Computed values

[r²SCAN+D3(BJ)] Sr3Ga3Ge2TaO14 in P321: energy of formation = -2.63 eV/atom
[SevenNet-l3i5 (machine-learned potential)] Au3AgPb4 in #160: energy of formation = -0.03 eV/atom
[rev-vdW-DF2] ZrSe3 in #63: energy of formation = -1.09 eV/atom
[PBEsol] Ni3In2Sn3 in #166: energy of formation = 0.20 eV/atom
[r²SCAN] BaCeMn2O6 in P4/mmm: energy of formation = -2.80 eV/atom
[SevenNet-0 (machine-learned potential)] CaBi2NbO6 in #146 (remark: doubtful: it relaxed to a cell whose proportions differ from the given one's by over 8%): energy of formation = -2.01 eV/atom
[r²SCAN-L] Cu3AsS3Se in Amm2 (remark: doubtful: it includes the strain energy of another functional's geometry): energy of formation = -0.24 eV/atom
[PBEsol] MnPt4Cu3 in #47: energy of formation = -0.21 eV/atom
[N12] SrLaO4 in #12, C2/m order with 54% unlike pairs (remark: doubtful: it includes the strain energy of another functional's geometry): energy of formation = -2.29 eV/atom
[BEEF-vdW] Sb2SeTe2 in #160 (remark: doubtful: it includes the strain energy of another functional's geometry): energy of formation = -0.16 eV/atom
[PET-OMat-S (machine-learned potential)] Rh7Li in Fm-3m: energy of formation = -0.05 eV/atom
[RPA@r²SCAN] WCoNi2Si5 in #44: energy of formation = -0.14 eV/atom
[r²SCAN] AlMnSb2O8 in #65: energy of formation = -2.10 eV/atom
[PBEsol] BiAlO3 in #160: energy of formation = -2.20 eV/atom
[rVV10] MnGeO4 in #12: energy of formation = -1.67 eV/atom
[AM05] SrZn5Te6 in #12 (remark: doubtful: it includes the strain energy of another functional's geometry): energy of formation = -0.31 eV/atom
[vdW-DF2] Hf3Mo4N7 in #12 (remark: doubtful: it includes the strain energy of another functional's geometry): energy of formation = -0.79 eV/atom
[PBEsol] CoRhNi4Al8 in #10: energy of formation = -0.69 eV/atom
[SevenNet-l3i5 (machine-learned potential)] Ca8Li6AlCd in Cmmm: energy of formation = -0.07 eV/atom
[r²SCAN] K2CaH4 in #139: energy of formation = -0.42 eV/atom
[BEEF-vdW] InAl3PAs3 in Pmm2: energy of formation = -0.43 eV/atom
[PBEsol] Fe3CoNi8 in #12: energy of formation = -0.07 eV/atom
[PBEsol] RuCoCuAl in #99: energy of formation = -0.07 eV/atom
[optPBE-vdW] ScTaBi in #139: energy of formation = -0.21 eV/atom
[PBEsol] EuAg4Sn in #216: energy of formation = -0.29 eV/atom
[r²SCAN+rVV10] MnCo2Ni in #123 (remark: not the ground state; doubtful): energy of formation = 0.32 eV/atom
[vdW-DF-cx] BaCuSb in P63/mmc: energy of formation = -0.71 eV/atom
[PBEsol] Hg4SSe2Te in I-42m: energy of formation = -0.17 eV/atom
[HSE06] Ba2InO3F in #129: energy of formation = -2.65 eV/atom
[rSCAN] LaZrPd6 in #123 (remark: doubtful: it includes the strain energy of another functional's geometry): energy of formation = -0.84 eV/atom
[vdW-DF2] ScO2 in #12: energy of formation = -3.25 eV/atom
[PET-OMAD-S (machine-learned potential)] Hf2Nb7C6 in #1: energy of formation = -0.67 eV/atom